Within a mean-field microkinetic model on RPBE//rev-vdW-DF2 (worse than guessing on published processes), thermal ALD of NiAl on Al/Ni-terminated NiAl(110) from Ni(dmap)2, then Al(N(CH3)2)3, then H2 (doses: 10 Pa for 2 s then 100 Pa for 10 s then 100 Pa for 10 s, with 5 s purges, dmap: 1-dimethylamino-2-propoxide) (remark: this model missed its lab check; growth from the precursor alone may be false; the model has no sink for the precursor's carbon, so any that stays limits growth; saturation is unsure, as dense layers rebuild the surface; no growth of NiAl; that may be false, as this functional puts deposition too far uphill) is found to have a net growth per cycle (GPC) of Al at 100 °C of 0.00 atoms/nm², a net growth per cycle (GPC) of Ni at 100 °C of 0.00 atoms/nm², a net growth per cycle (GPC) of Al at 400 °C of 0.00 atoms/nm² and a net growth per cycle (GPC) of Ni at 400 °C of 0.00 atoms/nm².
Within a mean-field microkinetic model on rev-vdW-DF2 (worse than guessing on published processes), thermal ALD of ZrAl3 on Al-terminated D023-ZrAl3(110) from Zr(CH3O)(MeCp)2(CH3), then AlCl3, then H2 (doses: 10 Pa for 2 s then 100 Pa for 10 s then 100 Pa for 10 s, with 5 s purges) (remark: this model missed its lab check; the model has no sink for the precursor's carbon, so any that stays limits growth; etching, with solid C favoured; that may be false, as this functional puts deposition too far uphill; the amount may depend on the film's assumed reach) is found to have a net growth per cycle (GPC) of Al at 400 °C of -11 atoms/nm² and a net growth per cycle (GPC) of Zr at 400 °C of -3.8 atoms/nm².